| Crystal | Symmetry | System | Theory | Remark | Residual resistivity ρ0 [uOhm cm] |
|---|---|---|---|---|---|
| CuAl | C2/m, no. 12 | antisite mixing between the sublattices, LRO parameter 0.76, ordered = 1, random = 0, no phonons, orientation-averaged | r2SCAN + Kubo-Greenwood on PBEsol geometries | not checked against measurements | 25.7 |